DFT results

Formula  Case  Theory  Remark  Xe Bader charge [e]  Largest atomic displacement u_max (glass atoms only) [angstrom]  ΔE_strain of the amorphous host [eV]
hydrogenated amorphous carbon (a-C:H, 36 at.% H, C₉₆H₅₄ cell)  one Xe atom, at one cell's bottleneck, in a ring of 17 C atoms, centred 1.47 Å from the nearest atom of the undisturbed glass, closest contact Xe to H 2.27 Å, at the transition state  r²SCAN+rVV10  the glass is a bond-switching model  0.08  1.02  2.14